Computed values

Calculations on dissolved Pd in VN (space group P-6m2) (rich limits set by the pure elements or spontaneous vacancies, ignoring other compounds) with r²SCAN (remark: this method missed its lab check; this route is in doubt) yield an activation energy for V-vacancy-mediated diffusion at equilibrium under V-rich conditions, referenced to the most stable site of 6.94 eV, an activation energy for N-vacancy-mediated diffusion at equilibrium under V-rich conditions, referenced to the most stable site of 5.23 eV, an activation energy for V-vacancy-mediated diffusion at equilibrium under N-rich conditions, referenced to the most stable site of 4.23 eV and an activation energy for N-vacancy-mediated diffusion at equilibrium under N-rich conditions, referenced to the most stable site of 13.36 eV.